low-k organosilicate glass (SiCOH) with a 1:3 CH3:Si ratio (Si30C10O55H30 supercell), one HF molecule, bottleneck geometry for a single cell: centre to nearest atom of the empty glass 2.5 Å, shortest guest–glass separation H···O 2.26 Å | rev-vdW-DF2 on r2SCAN+rVV10 geometries (remark: not checked against measurements; the glass is a bond-switching model; a lower path may be missing) | barrier to permeation (highest point of the easiest path through the glass, relative to the free gas) -0.21 eV | barrier to diffusion (highest point of the easiest path through the glass, relative to the lowest site) 0.31 eV
densified a-SiO2, one He atom, closest guest–host pair He···O at 2.23 Å, in one cell's bottleneck, bounded by a ring of 8 Si plus 8 O and centred 1.93 Å from the nearest atom of the glass without the guest | r2SCAN+rVV10 (remark: not checked against measurements; the glass is a bond-switching model) | barrier to permeation (highest point of the easiest path through the glass, relative to the free gas) 0.47 eV | barrier to diffusion (highest point of the easiest path through the glass, relative to the lowest site) 0.50 eV | zero-point correction to the barrier to permeation 0.05 eV
porous organosilicate glass (SiCOH) with two methyl groups to three Si (modelled as Si27C18O45H54), one HCl molecule | rev-vdW-DF2 on r2SCAN+rVV10 geometries (remark: not checked against measurements; the glass is a bond-switching model; in some cells a lower path may be missing, or the top is approximate, as no saddle converged, or the gas only turns or shifts at the saddle) | barrier to permeation (highest point of the easiest path through the glass, relative to the free gas, median over 5 cells) -0.22 eV | barrier to diffusion (highest point of the easiest path through the glass, relative to the lowest site, median over 5 cells) 0.21 eV
amorphous phase of TiO2, one Ar atom, closest guest–host pair Ar···O at 2.40 Å, in one cell's bottleneck, bounded by a ring of 5 Ti plus 5 O and centred 1.36 Å from the nearest atom of the glass without the guest | rev-vdW-DF2 on r2SCAN+rVV10 geometries (remark: not checked against measurements; a learned potential made the glass) | barrier to permeation (highest point of the easiest path through the glass, relative to the free gas) 3.94 eV | barrier to diffusion (highest point of the easiest path through the glass, relative to the lowest site) 2.67 eV